single Mo adatom on W(110) with 0.25 ML Sn substituted into the top layer by r2SCAN+rVV10 (remark: the added element's arrangement is assumed) => nearest-neighbor W distance at the saddle point of the minimum-barrier hop 2.28 Å, vertical distance above the clean surface's outermost atom at the saddle of the minimum-barrier hop 1.50 Å, net atomic charge from Bader analysis at the saddle of the easiest hop 0.14 e, absolute value of the Hirshfeld-projected spin moment on the adatom, easiest-hop TS 2.07 μB
isolated Al atom on pristine W2N(001) (tetragonal, prototype β-Mo2N) by rev-vdW-DF2 (remark: the surface is metastable, as it has a lower form) => nearest-neighbor W distance at the lowest-energy site 2.67 Å, had at the global-minimum site (zero at the clean surface's outermost atom) 1.40 Å, Bader charge at the most stable site 0.71 e, abs(ms) of the adatom from Hirshfeld partitioning, lowest-energy adsorption site 0.00 μB